Computed values

solid Zr(C6H10NO)2(NEt2)2 (C6H10NO has SMILES CN=C(C)C=C(C)[O-]), molecular solid, C2/c, 2 f.u. per primitive cell
functional: r2SCAN+rVV10//rev-vdW-DF2
remark: the same calculation in rev-vdW-DF2 missed its lab check on differences between like compounds
static sublimation energy without vibrational contributions: 139.6 kJ mol⁻¹
ΔH_sub(298 K) estimated as ΔE_static − 2RT: 134.7 kJ mol⁻¹

sublimation 1/4 Zn4(C6H10NO2)4(Me)4(s) → ZnC7H13NO2(g) (C6H10NO2 has SMILES O=C([O-])N1CCCCC1), molecular solid, P42/n, 2 f.u. per primitive cell
functional: r2SCAN-D4//rev-vdW-DF2
remark: the same calculation in rev-vdW-DF2 missed its lab check on differences between like compounds
static sublimation energy without vibrational contributions: 143.4 kJ mol⁻¹
ΔH_sub(298 K) estimated as ΔE_static − 2RT: 138.4 kJ mol⁻¹

solid Ga(C5H7O3)3 (C5H7O3 has SMILES COC(=O)C=C(C)[O-]), hypothetical molecular crystal isostructural with its aluminum counterpart, space group P-1, 2 formula units per primitive cell
functional: PBE0-D4//rev-vdW-DF2
remark: the same calculation in rev-vdW-DF2 missed its lab check on differences between like compounds
static sublimation energy without vibrational contributions: 133.0 kJ mol⁻¹
ΔH_sub(298 K) estimated as ΔE_static − 2RT: 128.0 kJ mol⁻¹
change in D4 dispersion energy on sublimation (static, gas minus crystal): 131.3 kJ mol⁻¹

solid Ga(C9H19N2)2Cl (C9H19N2 has SMILES CCC(=NC(C)C)[N-]C(C)C), hypothetical molecular crystal isostructural with its aluminum counterpart, space group C2/c, 2 formula units per primitive cell
functional: PBE0-D4//rev-vdW-DF2
remark: the same calculation in rev-vdW-DF2 missed its lab check on differences between like compounds
static sublimation energy without vibrational contributions: 113.8 kJ mol⁻¹
ΔH_sub(298 K) estimated as ΔE_static − 2RT: 108.9 kJ mol⁻¹
change in D4 dispersion energy on sublimation (static, gas minus crystal): 128.4 kJ mol⁻¹

solid Zr(C16H34N2O2)(OiPr)2 (C16H34N2O2 has SMILES CN(CCN(C)CC([O-])C(C)(C)C)CC([O-])C(C)(C)C), hypothetical molecular crystal isostructural with its titanium counterpart, space group P-1, 2 formula units per primitive cell
functional: r2SCAN+rVV10//rev-vdW-DF2
remark: the same calculation in rev-vdW-DF2 missed its lab check on differences between like compounds
static sublimation energy without vibrational contributions: 142.9 kJ mol⁻¹
ΔH_sub(298 K) estimated as ΔE_static − 2RT: 138.0 kJ mol⁻¹

solid Ti(C13H14)(OMe)(Me) (C13H14 has SMILES CC(C)(c1ccc[cH-]1)c1ccc[cH-]1), hypothetical molecular crystal isostructural with its zirconium counterpart, space group P21/c, 4 formula units per primitive cell
functional: PBE0-D4//rev-vdW-DF2
remark: the same calculation in rev-vdW-DF2 missed its lab check on differences between like compounds
static sublimation energy without vibrational contributions: 94.2 kJ mol⁻¹
ΔH_sub(298 K) estimated as ΔE_static − 2RT: 89.2 kJ mol⁻¹
change in D4 dispersion energy on sublimation (static, gas minus crystal): 100.3 kJ mol⁻¹

solid Ir2(C14H18)(CO)4 (C14H18 has SMILES CC1=C(C)C2=C(C)C(C)=C(C)C2=C1C), molecular solid, P21/c, 4 f.u. per primitive cell
functional: PBE0-D4//rev-vdW-DF2
remark: the same calculation in rev-vdW-DF2 missed its lab check on differences between like compounds
static sublimation energy without vibrational contributions: 121.5 kJ mol⁻¹
ΔH_sub(298 K) estimated as ΔE_static − 2RT: 116.6 kJ mol⁻¹
change in D4 dispersion energy on sublimation (static, gas minus crystal): 127.9 kJ mol⁻¹

solid Co(C5Me5)2, molecular crystal, space group Cmce, 2 formula units per primitive cell
functional: r2SCAN-D4//rev-vdW-DF2
remark: the same calculation in rev-vdW-DF2 missed its lab check on differences between like compounds; the crystal has an imaginary mode
static sublimation energy without vibrational contributions: 103.5 kJ mol⁻¹
enthalpy of sublimation at 298 K: 98.6 kJ mol⁻¹
change in D4 dispersion energy on sublimation (static, gas minus crystal): 70.1 kJ mol⁻¹